DFT results

BN (space group F-43m), +3% biaxial strain in the (111) plane by DFT (PBEsol) -> energy relative to the unstrained structure 32.16 meV/atom, mean in-plane stress (negative in compression) 27.69 GPa
AgCu2I3 (silver copper iodide) (space group No. 119) by DFT (PBEsol) -> formation energy per atom -0.30 eV per atom
Pb2ZrTiO6 (space group P4mm), -3% biaxial strain in the (100) plane by GLLB-SC -> harmonic average of the effective mass of holes over crystal directions 0.603 mₑ
Zn2SiO4 (zinc silicate) (space group No. 227) by DFT (PBEsol) -> formation energy per atom -2.01 eV per atom [measured: Zn2SiO4 (R-3): formation enthalpy = -1636.7 kJ/mol (298 K)]
ordered SrZr0.5Ti0.5O3 (space group No. 123), P = 3 GPa by DFT (PBE) (remark: doubtful) -> harmonic average of the effective mass of holes over crystal directions 1.288 mₑ
TiVO4 (titanium vanadium oxide) (space group No. 119), F222 starting geometry by DFT (r2SCAN) -> magnetic moment per atom 0.17 μ_B/atom
Zr2SSeTe2 (space group P3m1) by PBE+D3(BJ) -> lattice parameter a 3.736 angstrom, unit cell dimension c 12.98 angstrom, volumetric mass density 5.806 g/cm³, mean NN distance 2.720 angstrom, d_min(S–first shell) 2.552 angstrom, maximum distance from S to its first-shell neighbors 2.552 angstrom
Y2GaSn2As (yttrium gallium tin arsenide) (space group No. 38) by PET-OMAD-S (machine-learned potential) (remark: without LO-TO splitting) -> top zone-centre optical mode 189 1/cm
ordered In0.25Ga0.75Se0.5S0.5 (space group No. 156), (10-10) biaxial strain, ε = +2.4% by MACE-MPA-0+D3(BJ) (machine-learned potential) -> energy relative to the unstrained structure 6.130 meV/atom, mean in-plane stress (negative in compression) 1.550 GPa
ordered Ge0.875Si0.125 (space group No. 38), strained +6.75% in shear between [001] and [100] by GFN1-xTB (tight binding) (remark: without LO-TO splitting) -> top zone-centre optical mode 326 1/cm
ordered Na3Ga0.5Al0.5F6 (space group No. 166) by PET-MAD-S 1.6 (machine-learned potential) (remark: without LO-TO splitting) -> top zone-centre optical mode 679 1/cm
Na3CuCl4 (sodium copper chloride) (space group No. 215) by PW91 -> lowest optical-branch frequency at the BZ center (negative for an imaginary mode) 22.32 1/cm
Cd3S2Te (space group No. 119) by r2SCAN+D3(BJ) -> stiffness matrix element C33 61.63 GPa, stiffness matrix element C44 20.61 GPa, Poisson's ratio νH in the Hill approximation 0.375, longitudinal acoustic velocity (polycrystalline average) 3.773 km s⁻¹, S-wave velocity of the polycrystalline material 1.690 km s⁻¹, Debye characteristic temperature from elastic data 187.1 K
rutile VO2 (space group P42/mnm), +1.2% uniaxial strain along [001] by DFT (PBEsol) -> magnetic moment per atom 0.33 μ_B/atom
intermetallic VW (space group No. 65), (001)-plane biaxial strain: +2%, cell clamped out of plane by DFT (PBE) -> total density of states (TDOS) at EF 0.944 states/eV per atom, average vF 4.776 10⁵ m/s, mean in-plane stress (negative in compression) 10.14 GPa
Ti2HfMoC4 (titanium hafnium molybdenum carbide) (space group No. 12), uniaxial strain ε = +1.2% along [010] by DFT (r2SCAN) -> maximum distance from Hf to its first-shell neighbors 2.254 angstrom, mean transverse normal strain -0.253 %